Computed values

monoclinic Al6Fe2HfOsTi2 [#8]; HISS; mixing energy relative to HfTi2Os3Al6 and HfTi2Fe3Al6 in the Imm2 structure: -11.08 meV per atom